Computed values

formula	symmetry	theory	calculated VBM–CBM gap [eV]
NbTa4Mo4	Imm2	hybrid DFT (HSE06)	0.00